We ran LAK on B1 gallium(III) nitride and found that its energy relative to the wurtzite structure is 527.8 meV/atom.
We ran MACE-MPA-0 (machine-learned potential) on orthorhombic TiCoPtAl (space group Pmmm) ((001) biaxial strain, ε = -1.6%) and found that its volume is 13.6 Å³/atom.
We ran PET-OMat-S (machine-learned potential) on cubic WP (tungsten phosphide) (space group F-43m) and found that its formation energy is 0.57 eV/atom.
We ran DFT (PBEsol) on Ba2ZnMoO6 (space group Fm-3m) and found that its static dielectric constant is 38.9.
When trigonal CdAl2HfO6 (space group P-3m1) ((0001) biaxial strain, ε = -1.5%) is calculated with DFT (PBE), the lowest optical phonon at the zone centre (negative if imaginary) is 73.10 cm⁻¹ and the mean electronic relative permittivity is 4.306.
When hexagonal CrPCl (space group P-6m2) (external pressure of 4 GPa) is calculated with DFT-LDA, the volume is 16.9 Å³/atom.
When monoclinic Hg4ICl7 (space group Pm) is calculated with PET-OMat-S (machine-learned potential) (remark: doubtful: it relaxed to a cell whose proportions differ from the given one's by over 8%), the volume is 36.1 Å³/atom.
When cubic Pd3Fe (space group Pm-3m) (cell parameters taken from Co3Fe) is calculated with PET-OMat-S (machine-learned potential), the longitudinal speed of sound in a polycrystal is 8.046 km/s, the transverse speed of sound in a polycrystal is 3.652 km/s and the elastic Debye temperature is 550.2 K.